## bare Mo(110) surface, surface Mo atom (bonded to 10 Mo, and to I of the adsorbate; level with the adsorbate-free surface's top heavy atom; one of 3 alike) beside reacted EtI (split into C2H5 (on Mo) and I (on Mo)), surface coverage 0.89 nm⁻²
r2SCAN+rVV10 results
remark: other products may be lower
shortest bond length Mo-Mo: 2.67 Å
longest bond length Mo-Mo: 3.16 Å
bond length Mo-I (to the adsorbate): 2.86 Å